First-principles data

At the r²SCAN level, orthorhombic NaSi6 (Cmcm, #63) shows an average QTAIM charge of Na of 0.84 e and an average QTAIM charge of Si of -0.14 e.

At the r²SCAN level, tetragonal Ti2CrIr (P4/mmm, #123) shows a CIELAB lightness of 78, a CIE a* of 1, a CIELAB b* of -1 and a chroma (C*ab) of 1.

According to r²SCAN, cubic V6FeGe (Pm-3, #200) has a n(V 3d) per atom summed over filled states of 4.0, an occupied V 3d band centre relative to EF of -1.74 eV, a n(Fe 3d) per atom summed over filled states of 6.8, an occupied Fe 3d band centre relative to EF of -2.39 eV, a n(Ge 4s) per atom summed over filled states of 1.3 and an occupied Ge 4s band centre relative to EF of -9.92 eV.

At the r²SCAN level, rhombohedral YPd4CuGa2 (R-3m, #166) shows a formation enthalpy of -0.65 eV atom⁻¹.

According to r²SCAN, tetragonal HoSe2 (P4/nmm, #129) has a Ho 5d projected DOS at the Fermi level (states/eV per Ho atom) of 0.040 and a Se 4p projected DOS at the Fermi level (states/eV per Se atom) of 0.16.

At the HSE level, trigonal CaBeO2 (P3121, #152) shows a calculated bandgap energy of 6.88 eV.

According to r2SCAN+rVV10, monoclinic CdInF3 (C2/m, #12) has a Vzz at the Cd nucleus of 2.18 ×10²¹ V/m², a quadrupole asymmetry parameter for cadmium of 0.41, a Vzz at the In nucleus of -8.02 ×10²¹ V/m², a quadrupole asymmetry parameter for indium of 0.61, a magnitude of the In quadrupole coupling constant of 150 MHz and a highest-frequency In NQR line of 24.2 MHz.

According to r²SCAN, tetragonal NdMnPO (P4/nmm, #129) has a mean Nd Bader volume of 17.7 Å^3, a mean Mn Bader volume of 12.7 Å^3, a mean P Bader volume of 26.4 Å^3 and a mean O Bader volume of 13.1 Å^3.

According to r2SCAN+rVV10, orthorhombic Cs2LiScSb2 (Ibam, #72) has a CBM effective mass of 1.50 m_e.

According to r²SCAN, hexagonal Nb6FeAl2 (P-62m, #189) has a mean Nb Bader volume of 17.4 Å^3, a mean Fe Bader volume of 16.0 Å^3 and a mean Al Bader volume of 15.9 Å^3.

At the r2SCAN+rVV10 level, monoclinic ThSn2F8 (C2/m, #12) shows a formation energy relative to the convex hull of 43 meV per atom, a crystal binding energy relative to isolated atoms of 5.17 eV atom⁻¹, a ρ of 6.40 g/cm^3 and a spin-orbit-corrected formation energy per atom of -3.310 eV atom⁻¹.

At the r2SCAN+U level, monoclinic Ba2NpCmO6 (C2/m, #12) shows a mean Ba Bader volume of 24.2 Å^3, a mean Np Bader volume of 14.9 Å^3, a mean Bader volume per curium atom of 16.8 Å^3 and a mean O Bader volume of 14.9 Å^3.

At the r2SCAN+rVV10 level, triclinic C12H10Br4 (P-1, #2) shows a CBM effective mass of 4.80 m_e.

According to r2SCAN+rVV10, monoclinic PtP2S6 (C2, #5) has a modulus of elasticity in shear of 19.7 GPa, an E-modulus of 49.2 GPa, a Poisson ratio (ν) of 0.25, a ρ of 4.00 g/cm^3, a B of 26.3 GPa and an elastic anisotropy index Aᵁ of 5.6.

According to r²SCAN, hexagonal MnAuAl (P63/mmc, #194) has a n(Mn 3d) per atom summed over filled states of 5.6, an occupied Mn 3d band centre relative to EF of -3.34 eV, a n(Au 5d) per atom summed over filled states of 9.6, an occupied Au 5d band centre relative to EF of -6.02 eV, a n(Al 3p) per atom summed over filled states of 2.7 and an occupied Al 3p band centre relative to EF of -4.02 eV.

According to r2SCAN+rVV10 shifted to the HSE06 gap, trigonal Zr3SeCl7 (P3m1, #156) has a RI at 589 nm (polarization ⊥ c) of 2.40 and a c-axis refractive index at 589 nm of 2.19.

At the r²SCAN level, orthorhombic LaAu3Al3 (Pmmn, #59) shows a calculated bandgap energy of 0.00 eV.

According to r²SCAN, tetragonal Sr2Pd5P2 (P4/mmm, #123) has a ratio of absorption cross-section to particle volume for a small sphere suspended in water at wavelengths of 400 to 700 nm of 22 μm²/μm³ and a ratio of absorption cross-section to particle volume for a small sphere suspended in water at wavelengths of 700 to 1350 nm of 5.5 μm²/μm³.

At the r²SCAN level, tetragonal MnNiRhSn (I-4m2, #119) shows a bulk modulus K of 164 GPa.

According to r²SCAN, hexagonal SmCdTl (P63/mmc, #194) has a distance between the nearest cadmium and thallium atoms of 2.85 angstrom and a distance between the nearest samarium and cadmium atoms of 3.40 angstrom.

At the r2SCAN+rVV10 shifted to the HSE06 gap level, monoclinic Na2HoPuTe4 (P2/m, #10) (remark: 4f levels left out) shows a calculated absorption edge offset above Eg of 0.07 eV, a lowest photon energy with direct absorption coefficient α_dir ≥ 10 μm⁻¹ of 2.60 eV, a 589 nm absorption coefficient due to k-conserving transitions of 4.1 per μm and a theoretical maximum power conversion efficiency of a 0.5 μm thick solar cell from direct absorption of 24.1 %.

At the r²SCAN level, hexagonal MnFe6Ge6 (P6/mmm, #191) shows a Mn 3d projected DOS at the Fermi level (states/eV per Mn atom) of 0.26, a Fe 3d projected DOS at the Fermi level (states/eV per Fe atom) of 0.52, a Ge 4s projected DOS at the Fermi level (states/eV per Ge atom) of 0.061 and a Ge 4p projected DOS at the Fermi level (states/eV per Ge atom) of 0.19.

According to r²SCAN, Cr5RuRh6 (Immm) has a maximum local spin magnetic moment μ_spin within a sphere of 2.88 μ_B.

At the r²SCAN level, cubic Sc2Rh6P (Fm-3m, #225) shows a distance between the nearest rhodium and phosphorus atoms of 2.18 angstrom and a distance between the nearest scandium and rhodium atoms of 2.89 angstrom.